Computed values

Formula, Case, Theory, Remark, Calculated energy band gap (counting any defect levels) [eV]
"h-BN-like AlN with 33.3% Sc substitution on the cation sublattice, layers constrained to be planar", "wz (0001) in-plane lattice, ε_∥ = +3%, 1 SQS, Al32Sc16N48", HSE06 on r2SCAN+rVV10 geometries, this method missed its lab check, 2.6
"antipolar orthorhombic (Pbca) Hf0.5Zr0.5O2 doped with 18.8 cat.% Bi, charge-compensated by oxygen vacancies on 4.69% of the O sites", "fully relaxed, single Hf13Zr13Bi6O61 SQS", HSE06 on r2SCAN+rVV10 geometries, not checked against measurements, 3.3
"vacancy-compensated Ga-doped Pca2₁ Hf0.5Zr0.5O2, Ga on 6.25% of cation sites and vacancies on 1.56% of O sites", "(001)-oriented film at -3% biaxial strain, single Hf15Zr15Ga2O63 special quasirandom structure", HSE06 on r2SCAN+rVV10 geometries, not checked against measurements, 5.3
B-doped rocksalt Al0.67Sc0.33N with 4.17% of the cation sites substituted, "fully relaxed, single Al30Sc16B2N48 SQS", DFT (PBEsol), the same calculation in HSE06 missed its lab check, 1.4